Computed values

Li2HgSiS2Se2 (Ama2) / DFT (LDA) (remark: doubtful: it includes the strain energy of another functional's geometry) / energy relative to the Fmm2 order: 11.30 meV/atom
Ir2Pd2CoNi3Si4 (Fmm2), C2-ordered / DFT-HSE06 (remark: doubtful: it includes the strain energy of another functional's geometry) / energy relative to the Fmm2 order: -0.518 meV/atom
Cu2CdSnS2Se2 (Amm2) / rMS-RPBEl (remark: doubtful: it includes the strain energy of another functional's geometry) / energy relative to the Fmm2 order: -0.344 meV/atom
Zr2Ti2Si3GeTe4 (C2) / rev-vdW-DF2 (remark: doubtful: it includes the strain energy of another functional's geometry) / energy relative to the Fmm2 order: -2.275 meV/atom
Ag2HgGeSe2Te2 (C2) / DFT-r2SCAN / energy relative to the Fmm2 order: -6.730 meV/atom
Li2CdGeSe2Te2 (Aem2) / SCAN+rVV10 (remark: doubtful: it includes the strain energy of another functional's geometry) / energy relative to the Fmm2 order: 95.53 meV/atom
SnAl2GeP4 (Amm2), Amm2 order with 100% unlike pairs / DFT (LDA) (remark: doubtful: it includes the strain energy of another functional's geometry) / energy relative to the Fmm2 order: 3.583 meV/atom
Zr4N4BrClI2 (C2) / SOGGA (remark: doubtful: it includes the strain energy of another functional's geometry) / energy relative to the Fmm2 order: -9.312 meV/atom
AgAuAl (Cmmm) / RPA@r²SCAN / energy relative to the Fmm2 order: 25.78 meV/atom
Ag2HgSnS2Se2 (C2) / B3PW91 (remark: doubtful: it includes the strain energy of another functional's geometry) / energy relative to the Fmm2 order: 0.009 meV/atom
Ag2CdSnS2Se2 (P1) / DFT-PBEsol / energy relative to the Fmm2 order: 76.33 meV/atom
PbHg3S2Se2 (Pmm2), Aem2-ordered / DFT-PBEsol / energy relative to the Fmm2 order: -1.888 meV/atom
AgHg2InSe2S2 (P1) / AM05 (remark: doubtful: it includes the strain energy of another functional's geometry) / energy relative to the Fmm2 order: -0.603 meV/atom
Cu2HgSnS2Se2 (Ama2) / DFT (LDA) (remark: doubtful: it includes the strain energy of another functional's geometry) / energy relative to the Fmm2 order: 12.81 meV/atom
Ag2CdSiSe2Te2 (Pc) / DFT-PBEsol / energy relative to the Fmm2 order: -7.386 meV/atom
Zr4N4AtI3 (Amm2) / PET-MAD-S 1.6+D3(BJ) (machine-learned potential) / energy relative to the Fmm2 order: -0.706 meV/atom
Ag2SbGaTe4 (Ama2) / DFT-HSE06 (remark: doubtful: it includes the strain energy of another functional's geometry) / energy relative to the Fmm2 order: 28.11 meV/atom
Mn3Al3SiGe2 (Aem2) / PBEsol0 (remark: doubtful: it includes the strain energy of another functional's geometry) / energy relative to the Fmm2 order: -2.227 meV/atom
In2Ga2Te3S (Cm) / DFT (LDA) (remark: doubtful: it includes the strain energy of another functional's geometry) / energy relative to the Fmm2 order: -0.906 meV/atom
Ag2GeSiTe4 (C2) / DFT-PBEsol (remark: doubtful: a label or description may not fit the structure that was computed) / energy relative to the Fmm2 order: 32.95 meV/atom
Li2HgSnS2Te2 (Ama2) / B3PW91 (remark: doubtful: it includes the strain energy of another functional's geometry) / energy relative to the Fmm2 order: 79.19 meV/atom